Computed values

Within ωB97M-V//ωB97X-D3(BJ), the gas-phase dissociation AgCl(PMe3) → AgCl + PMe3 (remark: not checked against measurements) is found to have a dissociation energy at 0 K of 1.76 eV. the gas-phase dissociation TeO2Cl → TeO2 + Cl was studied in CCSD(T)//ωB97X-D3(BJ) (remark: not checked against measurements), where its dissociation energy at 0 K equals 0.95 eV. single Al atom on freestanding monolayer 1H-TaS2 with an O_S substitutional defect in the upper face was studied in RPBE on rev-vdW-DF2 geometries (remark: the same calculation in r2SCAN+rVV10 missed its lab check), where its adsorption energy at the most stable site, relative to the isolated atom (positive = bound) equals 3.05 eV, its ΔE_TS for atom permeation, referenced to the gas-phase atom equals -0.36 eV, its energy of the most strongly bound site measured from the adatom state on the pristine sheet equals -0.14 eV and its transition-state energy for passing through the sheet, relative to an adatom on the pristine sheet equals 2.54 eV. Within r²SCAN, O solute occupying an interstitial site at a Σ75 (3 -4 0)/(2 -11 10) asymmetric boundary in bcc W, θ = 52.2° (site ranked 61 of 117 by stability with a machine-learned interatomic potential (1 = most stable), 0.66 solute atoms/nm²) is found to have a minimum O-W distance of 2.06 Å, a Bader partial charge on the O solute of -1.29 e and a V_Voronoi(O solute) of 11.6 Å^3. Within harmonic transition-state theory on rev-vdW-DF2, the reaction Ti(N(CH3)2)2Cl2* + H* → Ti(N(CH3)2)Cl2* + HN(CH3)2* on Al-terminated Al3Ti(110) (remark: this method missed its lab check on barriers) is found to have a log10 of the forward rate constant in s⁻¹ at 200 °C, per site at unit coverages of 1.8, a log10 of the forward rate constant in s⁻¹ at 300 °C, per site at unit coverages of 4.1, a log10 of the forward rate constant in s⁻¹ at 400 °C, per site at unit coverages of 5.7 and a common logarithm of the rate constant of the back reaction in s⁻¹ per site, at 300 °C and unit coverages of 3.0. Within ωB97X-D3(BJ), gaseous WF3Cl2 (name: dichlorotrifluorotungsten) is found to have a θ_max(Cl–W–F) of 175 °, a smallest ∠(F–W–F) of 88 ° and a largest F–W–F bond angle of 135 °. Within HSE06 on r2SCAN+rVV10 geometries, α-PbO2-type TiO2 with 1 Ge for Ti in 16 formula units (stress-free) (remark: the same calculation in r2SCAN+rVV10 missed its lab check; these methods wrongly put other TiO2 phases below rutile; the α-PbO2-type cell's phonons weren't tested) is found to have a total energy with respect to the rutile phase of -1.5 meV per formula unit. the complexation of [TaO(OH)3(H2O)2] by Br⁻ in water that consumes H⁺ and yields [TaBr(OH)4(H2O)] plus H2O was studied in ωB97M-V/SMD//B3LYP-D4 with 12 explicit outer waters plus a DLPNO-CCSD(T) correction found without them (remark: not checked against measurements, and ωB97M-V/SMD's mean absolute error on binding constants is 1.8 log units), where its logarithm of the equilibrium constant (log_10 K) at 25 °C equals -6.9. A random distribution of interstitial carbon in cubic NiAl [#221] (11.8 defects/100 lattice sites, MLIP-chosen starting site) was studied in LDA on PBEsol geometries (remark: the interstitials may not be on their most stable site; many interstitials left their starting site; many defects may have changed form on relaxing; a cell changed shape, which a film might not allow), where its electronic density of states at the Fermi energy, N(E_F) equals 0.37 states/(eV atom). The exchange of a host Si atom with a neighboring Si vacancy in orthorhombic RhSi [#62] (d = 3.71 Å, Δ(x, y, z) = (-0.5, 0, -0.39) in fractional coordinates) was studied in RPBE + a wind-force scattering model (remark: the same calculation in r2SCAN missed its lab check; may be far off, as the crystal has few carriers; the calculated sign isn't robust; its sign is often wrong in transition metals), where its electron-wind coefficient K = Z*_wind ρ for current along the jump (negative for a push along the electron flow) equals -128 μΩ·cm. One H2 molecule in organosilicate glass (SiCOH) with CH3/Si = 2/3 (Si27C18O45H54 model) (bottleneck geometry for a single cell: centre to nearest atom of the empty glass 1.58 Å, shortest guest–glass separation H···H 2.11 Å) was studied in r2SCAN+rVV10 (remark: the glass is a bond-switching model), where its diffusion jump length λ equals 3.0 Å, its Δr_max of the glass atoms (initial to final state of the jump) equals 0.7 Å, its migration energy E_m for that individual jump from its shallower side, computed with coarser settings equals 0.06 eV and its E_m of that single hop from its lower-energy site (coarser settings) equals 0.11 eV. A Ga atom (bonded to 4 O; 3.35 Å from the defect) at an O vacancy holding two H (charge +2; as one H on metal and a hydroxyl; the missing O was bonded to 3 In and 1 Ga; nearest metals In at 2.1 Å, In at 2.2 Å, Ga at 2.3 Å, In at 2.4 Å and Ga at 3.4 Å) in amorphous InGaZnO4 was studied in r²SCAN (remark: not checked against measurements; a learned potential made the glass; without the cell's charged background, about 0.2 eV higher per unit of positive charge; with the core hole its sign may differ), where its Ga 1s binding energy shift in the initial-state approximation, relative to the Ga mean in the pristine film equals -0.04 eV and its initial-state chemical shift of the Ga 1s XPS binding energy from the same atom's defect-free value equals -0.12 eV.